First-principles data

binary-encounter-Bethe (BEB) theory on G0W0 levels//ωB97X-D3(BJ) run on gaseous InMe(SiH3), name: methyl(silyl)indium (remark: not checked against measurements) finished: total electron-impact ionization cross section at 50 eV = 13.0 Å², total electron-impact ionization cross section at 70 eV = 13.1 Å², total electron-impact ionization cross section at 100 eV = 12.4 Å², total electron-impact ionization cross section at 200 eV = 9.57 Å², total electron-impact ionization cross section at 500 eV = 5.59 Å², total electron-impact ionization cross section at 1000 eV = 3.40 Å²
binary-encounter-Bethe (BEB) theory on G0W0 levels//ωB97X-D3(BJ) run on gaseous TaCl3, name: tantalum trichloride (remark: not checked against measurements; a ground state's spin is unsure; spin-contaminated) finished: total electron-impact ionization cross section at 50 eV = 14.8 Å², total electron-impact ionization cross section at 70 eV = 15.2 Å², total electron-impact ionization cross section at 100 eV = 14.5 Å², total electron-impact ionization cross section at 200 eV = 11.1 Å², total electron-impact ionization cross section at 500 eV = 6.37 Å², total electron-impact ionization cross section at 1000 eV = 3.82 Å²
binary-encounter-Bethe (BEB) theory on G0W0 levels//ωB97X-D3(BJ) run on gaseous Mg(NH2)(NEtMe), name: amido(ethylmethylamido)magnesium (remark: not checked against measurements) finished: total electron-impact ionization cross section at 50 eV = 17.1 Å², total electron-impact ionization cross section at 70 eV = 17.8 Å², total electron-impact ionization cross section at 100 eV = 17.1 Å², total electron-impact ionization cross section at 200 eV = 13.3 Å², total electron-impact ionization cross section at 500 eV = 7.69 Å², total electron-impact ionization cross section at 1000 eV = 4.63 Å²
binary-encounter-Bethe (BEB) theory on G0W0 levels//ωB97X-D3(BJ) run on gaseous Ni(EtCp), name: (ethylcyclopentadienyl)nickel (remark: not checked against measurements) finished: total electron-impact ionization cross section at 50 eV = 21.2 Å², total electron-impact ionization cross section at 70 eV = 22.6 Å², total electron-impact ionization cross section at 100 eV = 22.3 Å², total electron-impact ionization cross section at 200 eV = 18.5 Å², total electron-impact ionization cross section at 500 eV = 11.5 Å², total electron-impact ionization cross section at 1000 eV = 7.15 Å²
binary-encounter-Bethe (BEB) theory on G0W0 levels//ωB97X-D3(BJ) run on gaseous Cu(dmap)2, name: bis(1-dimethylamino-2-propoxo)copper (remark: not checked against measurements) finished: total electron-impact ionization cross section at 50 eV = 37.1 Å², total electron-impact ionization cross section at 70 eV = 40.2 Å², total electron-impact ionization cross section at 100 eV = 40.2 Å², total electron-impact ionization cross section at 200 eV = 33.4 Å², total electron-impact ionization cross section at 500 eV = 20.6 Å², total electron-impact ionization cross section at 1000 eV = 12.7 Å²
binary-encounter-Bethe (BEB) theory on G0W0 levels//ωB97X-D3(BJ) run on gaseous Fe(CO)4(NCMe), name: (acetonitrile)tetracarbonyliron (remark: not checked against measurements) finished: total electron-impact ionization cross section at 50 eV = 20.4 Å², total electron-impact ionization cross section at 70 eV = 22.6 Å², total electron-impact ionization cross section at 100 eV = 23.1 Å², total electron-impact ionization cross section at 200 eV = 19.9 Å², total electron-impact ionization cross section at 500 eV = 12.6 Å², total electron-impact ionization cross section at 1000 eV = 7.87 Å²
binary-encounter-Bethe (BEB) theory on Hartree-Fock orbitals with an ωB97M-V threshold run on gaseous Zr(vinyl)(NMe2)3, name: tris(dimethylamido)(vinyl)zirconium (remark: not checked against measurements) finished: total electron-impact ionization cross section at 50 eV = 31.1 Å², total electron-impact ionization cross section at 70 eV = 32.9 Å², total electron-impact ionization cross section at 100 eV = 32.1 Å², total electron-impact ionization cross section at 200 eV = 25.5 Å², total electron-impact ionization cross section at 500 eV = 15.0 Å², total electron-impact ionization cross section at 1000 eV = 9.07 Å²
binary-encounter-Bethe (BEB) theory on G0W0 levels//ωB97X-D3(BJ) run on gaseous Cu(allyl), name: (allyl)copper (remark: not checked against measurements) finished: total electron-impact ionization cross section at 50 eV = 11.5 Å², total electron-impact ionization cross section at 70 eV = 12.3 Å², total electron-impact ionization cross section at 100 eV = 12.4 Å², total electron-impact ionization cross section at 200 eV = 10.5 Å², total electron-impact ionization cross section at 500 eV = 6.79 Å², total electron-impact ionization cross section at 1000 eV = 4.33 Å²